HSE06 on r²SCAN+rVV10 geometries gives an R-stacked bilayer of trigonal prismatic MoS₂ with the top-layer anions directly above the bottom-layer metal atoms (under a vertical pressure of 1 GPa, sites lettered from the bottom, anions in capitals) (remark: not checked against measurements) a Γ-point valence band edge referenced to the upper vacuum level of -5.900 eV, a wavefunction weight on layer 1 from the bottom at the valence band edge E_v of 47 %, a wavefunction weight on layer 2 from the bottom at the valence band edge E_v of 53 %, a CBM energy at the K point referenced to the top-surface vacuum level of -4.293 eV, a wavefunction weight on layer 1 from the bottom at the conduction band edge E_c of 100 % and a wavefunction weight on layer 2 from the bottom at the conduction band edge E_c of 0.00 %.

optB86b-vdW predicts that a 5-layer stack of WS2 in AbA BcB AbA BaB CbC stacking (sites lettered from the bottom, anions in capitals) (remark: not checked against measurements) has a valence band edge referenced to the upper vacuum level of -5.257 eV and an E_C − E_vac,top of -4.161 eV.

LDA predicts that multilayer WSe₂ with 4 layers in AbA/BcB/CaC/BcB registry (sites lettered from the bottom, anions in capitals) (remark: not checked against measurements) has a valence band edge referenced to the upper vacuum level of -5.053 eV and an E_C − E_vac,top of -4.041 eV.

rev-vdW-DF2 gives a 5-layer stack of BN in Ab Bc Cb Ba Ac stacking (sites lettered from the bottom, anions in capitals) (remark: not checked against measurements) a valence band edge referenced to the upper vacuum level of -5.620 eV and an E_C − E_vac,top of -1.603 eV.

LDA predicts that single-layer α-In₂Se₃ (relaxed from a polar start, fourfold metal below and sixfold above) (remark: not checked against measurements; another form is lower than the polar one) has a valence band edge referenced to the upper vacuum level of -6.485 eV and an E_C − E_vac,top of -5.734 eV.